| Crystal | Method | Remark | Valence band discontinuity ΔEv (positive if higher in the film) [eV] | Conduction band discontinuity ΔEc (positive if higher in the film) [eV] |
|---|---|---|---|---|
| film of RbSmSe2 (0001) on MoSe2 (0001) | r²SCAN+rVV10 with HSE06 band edges | 4f levels left out | 1.07 | 2.18 |
| film of RbLaS2 (0001) on CuPN2 (110), coincidence cell 4 | r²SCAN+rVV10 with HSE06 band edges | - | 0.973 | 1.11 |
| R-3c AlF3(11-20) on Pnma Ca2SiO4(100) | r²SCAN+rVV10 with HSE06 band edges | - | -4.14 | 0.678 |
| film of SnTe (100) on AlInAs2 (100) [zincblende (110)] | r²SCAN+rVV10 with HSE06 band edges | - | 0.812 | -0.331 |
| film of GaP (100) on MgTe (11-20) | r²SCAN+rVV10 with HSE06 band edges | - | 0.609 | -0.291 |
| F-43m BeTe(100) on Pm-3m BaSnO3(100), fit 3 | r²SCAN+rVV10 with HSE06 band edges | - | 2.96 | 2.76 |
| Fd-3m Si(100) on R-3m CuRhO2(01-12) | r²SCAN+rVV10 with HSE06 band edges | - | 0.616 | -0.559 |
| R-3m KHoS2(10-14) on P3221 SiO2(10-10) | r²SCAN+rVV10 with HSE06 band edges | 4f levels left out | 2.19 | -2.50 |